C [Fd-3m], Mo on C's site, charge 0, spin 1, about Td symmetry, nucleus: C with 3 C at 1.50 Å and 1 Mo at 1.86 Å, 1.86 Å from the atom with the most spin, mean of 4 alike
functional: HSE06 hybrid DFT
smallest-magnitude principal value of the ¹³C hyperfine tensor: -13.8 MHz
¹³C hyperfine principal value A_2 (intermediate in magnitude): -14.1 MHz
¹³C hyperfine tensor eigenvalue with the largest absolute value: -14.1 MHz
core contribution to A_iso(¹³C): 2.78 MHz

4H-SiC, boron substituting for carbon paired with beryllium substituting for silicon, 4H polytype, charge -2, spin 1/2, on the hexagonal site of Si and the quasi-cubic site of C, about Cs symmetry, nucleus: C with 3 Si at 1.84 Å and 1 Be at 1.85 Å, 3.13 Å from the atom with the most spin
functional: HSE06 hybrid DFT
smallest-magnitude principal value of the ¹³C hyperfine tensor: 9.07 MHz
¹³C hyperfine principal value A_2 (intermediate in magnitude): 9.73 MHz
¹³C hyperfine tensor eigenvalue with the largest absolute value: 18.0 MHz
core contribution to A_iso(¹³C): -2.37 MHz